First-principles data

We ran optB88-vdW on rev-vdW-DF2 geometries on an ordered monolayer of the alkyne C6H10 (R-C≡CH → RCC* + ½ H2, R = butyl) on bare (111)-oriented iridium surface (4.49 molecules per nm², 2 per cell) (remark: not checked against measurements; noisy by about 0.05 eV) and found that its surface work function prior to functionalisation is 5.77 eV.